Computed values

Formula; Case; Theory; Remark; Result
initially bare amorphous InGaZnO4, after adsorbing 12.0 HCl per nm²; 1.16 nm² cell; r2SCAN+rVV10; "a rebuilt layer, which a real surface needn't reach; from a provisional projection; one patch of a glass that a learned potential made"; "mean ICOHP of the intact back bonds to Ga, In, Zn before the modification (surface O bonded to 1 H of the added atoms) -5.52 eV; mean ICOHP of the intact back bonds to Ga, In, Zn after the modification (surface O bonded to 1 H of the added atoms) -4.76 eV"
the gas-phase reaction SiCl(CH3)3 + cyclo[OSiH2OSiH2] → Si(CH3)3(OSiH2OSiH2Cl); "second reactant: a molecular model of a siloxane ring of two Si; surface modeled: silica"; ωB97X-D3(BJ); -; "molar reaction entropy Δ_rS at T = 298 K and p = 1 bar -133.0 J/(mol K); zero-point energy correction to the reaction enthalpy 3.9 kJ mol⁻¹"